Calculations on monoclinic Al2TeSeS3 (Cm, monoclinic) with rev-vdW-DF2 yield a mean atomic volume of 24.0 Å³ per atom. With r²SCAN, we obtain for ZrVO4F (C2/m) a mean atomic volume of 13.5 Å³ per atom.